## V3WRe4OsAl in I4/mmm, (100) surface
r2SCAN results
surface energy: 3.3 J/m²

## (321)-oriented Li$_{4}$Ir$_{7}$As$_{6}$ surface in Im$\bar{3}$m
r2SCAN results
surface energy: 1.5 J/m²

## LaI$_{2}$F in I4/m
r2SCAN+rVV10 results
net magnetic moment: 0.0 μB per atom

## Si$_{5}$B$_{11}$C$_{5}$P$_{11}$ in Pmm2
r2SCAN+rVV10 results
net magnetic moment: 0.0 μB per atom